Calculated properties

r²SCAN+rVV10 run on non-crystalline LaAlO3, reaction Al-O + CH3OH → Al-OCH3 + H-O of one molecule with one Al-O bond, at one 1.81 Å bond picked as typical, with the attacked Al bonded to 4 O, and the leaving O to 2 Al and 2 La at angles of 94°, 97° and 158° to the bond, at the transition state (remark: a learned potential made the glass; other bonds change too; the attacked bond doesn't fully break) finished: Al(attacked)–O(leaving) distance = 1.87 Å, distance from the molecule-derived O to the attacked Al site = 2.42 Å, separation between the incoming molecule's O and the transferred H = 1.16 Å, O···H distance (leaving atom to transferred atom) = 1.20 Å
r²SCAN+rVV10 run on non-crystalline MgAl2O4, reaction Al-O + HF → Al-F + H-O of one molecule with one Al-O bond, product, at a typical 1.73 Å Al–O bond, attacked Al bonded to 4 O, leaving O to 2 Al and 2 Mg at 118°, 127° and 130° to the bond (remark: a learned potential made the glass; other bonds change too; the molecule falls apart with no barrier; the attacked bond doesn't fully break) finished: Al(attacked)–O(leaving) distance = 1.82 Å, distance from the molecule-derived F to the attacked Al site = 1.82 Å, separation between the incoming molecule's F and the transferred H = 3.05 Å, O···H distance (leaving atom to transferred atom) = 0.99 Å
r²SCAN+rVV10 run on non-crystalline Al3O3N, reaction Al-O + NH3 → Al-NH2 + H-O of one molecule with one Al-O bond, at one 1.77 Å bond picked as typical, with the attacked Al bonded to 3 O and 1 N, and the leaving O to 3 Al at angles of 112° and 114° to the bond, with the molecule beside it, before it reacts (remark: a learned potential made the glass; other bonds change too) finished: Al(attacked)–O(leaving) distance = 1.78 Å, distance from the molecule-derived N to the attacked Al site = 2.86 Å, separation between the incoming molecule's N and the transferred H = 1.03 Å, O···H distance (leaving atom to transferred atom) = 2.38 Å